With r2SCAN, we obtain for the (010) surface of orthorhombic BaSn (Cmcm) a WF of 1.74 eV.
With r2SCAN, we obtain for orthorhombic PrAuAl (Pnma) (remark: 4f moments left out) a net spin moment of 0.00 μB/atom.
With HSE06, we obtain for orthorhombic GeSi₃C₄ (Pmn2₁) a V/N of 10.7 Å³ per atom.
Experiment gives CdSiP2 (chalcopyrite, I-42d) a smallest direct gap of 2.75 eV (300 K, electroreflectance) and a density of 3.97 g/cm³ (pycnometric). Calculations on orthorhombic CdSiP₂ (cadmium silicon phosphide) (Pca2₁) with HSEsol yield a calculated min. direct gap of 2.14 eV and a crystal density of 4.05 g/cm³.
With r2SCAN, Reuss's bound at 300 K, we obtain for tetragonal Hf₂Ni (I4/mcm) a r2SCAN Reuss-averaged bulk modulus at 300 K of 131.3 GPa.
With r2SCAN, we obtain for Ca4ZrN3 (P21/m) a V/N of 19.5 Å³ per atom.
Calculations on rhombohedral Bi₄NiTe₃ (R3m) with HSE06, intrinsic part, bands filled at 300 K yield a spin Hall conductivity σSH from the HSE06 hybrid functional of 117 ħ/e S/cm and an unconventional spin Hall conductivity (HSE06, spin polarisation along the spin flow) of 153 ħ/e S/cm.
Calculations on orthorhombic LuCuO₃ (Pnma) (temperature: 300) with Boltzmann equation in PET-MAD, on a structure that the potential relaxed and DFT didn't yield an average κL at 300 K (MLIP, BTE) of 8.10 W/mK, a lattice thermal conductivity (LTC) along the highest-LTC direction, MLFF-based BTE, 300 K of 10.04 W/mK, a smallest eigenvalue of κ_lat (ML potential, phonon BTE, T = 300 K) of 4.92 W/mK, a ratio of largest to smallest principal lattice thermal conductivity at 300 K from the phonon Boltzmann equation with a machine-learnt potential of 2.04, an isotopically pure mean κL at 300 K (MLIP, BTE) of 8.16 W/mK and a mean relative phonon linewidth at 300 K (BTE, machine-learning potential) of 1.17 %.
Calculations on monoclinic Pb₄MgSe₅ (C2/m) (temperature: 600, bands: hse06, doping: 19) with Boltzmann transport in two models of scattering (r2SCAN's bands fitted to HSE06's, with spin-orbit coupling) yield a two-signed Seebeck coefficient S (T = 600 K) of 304 μV/K.
With HSE06, we obtain for orthorhombic Li₂InGeO₃N (Pmn2₁) a net spin moment of 0.00 μB/atom.
With r2SCAN+rVV10, we obtain for the (011) surface of orthorhombic Cs₂RbBiTe₃ (Pnma) (remark: perhaps lowered by a distortion) a surface formation energy of 0.20 J m⁻².
Calculations on CdAsP (P41212) (temperature: 300) with r2SCAN yield a four-phonon scattering fraction for heat-carrying modes at 300 K from the Boltzmann transport equation with r2SCAN of 8.8 % and a Λ at κ_cum/κL = 0.5 (r2SCAN phonon BTE, 300 K) of 208.9 nm.